Calculated properties

| Formula | Theory | Work of separation [J/m²] | Shortest distance across [Å] | Contact potential [eV] |
|---|---|---|---|---|
| pyrite-type PdAs2(100)/hexagonal Dy(0001) interface | r2SCAN+rVV10 | 3.22 | 2.66 | 1.59 |